First-principles data

ClF₃ on chlorine-terminated monoclinic HfO₂(-111) with terminal and bridging Cl densities of 2.3 and 6.9 per nm², undissociated, 0.76 molecules/nm² by r2SCAN+rVV10 (remark: partly dissociated, with a bond stretched by over 18%; at best metastable, as a reacted form is lower in r2SCAN+rVV10) → shortest Cl(ads)–Cl(surf) bond 2.43 Å, shortest bond length between an F atom of the adsorbate and an Hf atom of the surface 2.12 Å, largest adsorption-induced change in Cl-F bond length 0.392 Å